Calculated properties

Compound  Space group  Case  Functional  Result
LuScIn4S8  No. 12  under biaxial strain of -3% in the (010) plane, other dimensions fixed  HISS  DOS within ~0.4 eV of E_F 0.305 states/eV per atom; strain energy E_s 19.97 meV per atom; avg. in-plane stress (+ = tension) -4.748 GPa
MgMnPt2  No. 47  -  OFR2  DOS within ~0.4 eV of E_F 0.337 states/eV per atom; max. atomic spin moment m_s 3.968 Bohr magnetons
Co3NiSi8  No. 221  -  DFT-PBEsol  DOS within ~0.4 eV of E_F 0.293 states/eV per atom
Ba2Zn  No. 12  -  DFT (r2SCAN)  DOS within ~0.4 eV of E_F 0.935 states/eV per atom
NbWMo2Si8  No. 47  -  optB88-vdW  DOS within ~0.4 eV of E_F 0.235 states/eV per atom
RhIn2  No. 140  -  BEEF-vdW  DOS within ~0.4 eV of E_F 0.527 states/eV per atom
CaZn2Bi2  No. 12  -  DFT (r2SCAN)  DOS within ~0.4 eV of E_F 0.062 states/eV per atom
Se  No. 139  -  DFT (LDA)  DOS within ~0.4 eV of E_F 0.618 states/eV per atom
Ta5W  No. 2  -  HISS  DOS within ~0.4 eV of E_F 0.826 states/eV per atom
WVC2  No. 174  -  MS-PBEl  DOS within ~0.4 eV of E_F 0.361 states/eV per atom
Ca4Cu4SbAs3  I4mm  at 20 GPa  hybrid DFT (HSE06)  DOS within ~0.4 eV of E_F 0.060 states/eV per atom
RuSbAs  No. 14  -  optB88-vdW  DOS within ~0.4 eV of E_F 0.702 states/eV per atom
FeHfSb2  No. 164  -  AM05  DOS within ~0.4 eV of E_F 0.673 states/eV per atom
HgZn2SeTe2  No. 3  -  DFT-PBEsol  DOS within ~0.4 eV of E_F 0.051 states/eV per atom; highest phonon frequency at q = 0 for the cell used in the calculation 204.2 cm-1
ordered TiSi0.5Ge0.5  No. 6  -  r²SCAN+SOC  DOS within ~0.4 eV of E_F 0.457 states/eV per atom
Cd5NiO6  No. 12  -  PBEsol+SOC  DOS within ~0.4 eV of E_F 0.401 states/eV per atom; max. atomic spin moment m_s 1.504 Bohr magnetons; magnitude of the largest atomic orbital magnetic moment 0.157 Bohr magnetons